DFT results

| Formula | System | Theory | Remark | Separation in the product of the iodine and hydrogen atoms whose bond was cleaved [angstrom] | Mayer's bond order for the ruptured iodine-hydrogen bond in the reaction product | Length of the new ruthenium–iodine bond in the reaction product [angstrom] | Mayer bond index for the Ru-I bond formed in the product | Length of the new ruthenium–hydrogen bond in the reaction product [angstrom] | Mayer bond index for the Ru-H bond formed in the product |
|---|---|---|---|---|---|---|---|---|---|
| gas-phase oxidative addition Ru(acac)2(CO) + HI → RuH(acac)2I(CO) | acac: acetylacetonate | ωB97X-D3(BJ) | a species has a lower, rearranged form | 3.78 | 0.00 | 2.66 | 0.94 | 1.60 | 0.66 |